crystal; space group; theory; remark; energy of mixing from CdF2 and MgF2 in the Fm-3m structure [meV/atom]
MgCd3F8; Pm-3m; GGA-PBEsol; doubtful: the cell and its end members may not have kept one structure; 21.12